HSE06 hybrid DFT run on O vacancy with added H near the interface of orthorhombic Hf0.5Zr0.5O2(100) on amorphous SiO2, located 0.7 Å inside the orthorhombic Hf0.5Zr0.5O2 layer from interface 1 (remark: one site in one model; the passivant doesn't stay bonded at the defect; includes a wider rearrangement of the stack; its depth differs with its charge; this method missed its lab check) finished: transition level above valence band of orthorhombic Hf0.5Zr0.5O2 (+3/+1) = 3.49 eV
HISS run on interstitial hydrogen close to the interface of o-Hf0.5Zr0.5O2(100) with amorphous Al2O3, within amorphous Al2O3, 2.5 Å off interface 2, attached to 1 O in charge state q = +1, to 2 Al in charge state q = -1 (remark: one site in one model; one charge is only metastable; the same calculation in HSE06 missed its lab check) finished: transition level above valence band of orthorhombic Hf0.5Zr0.5O2 (+1/0) = 6.79 eV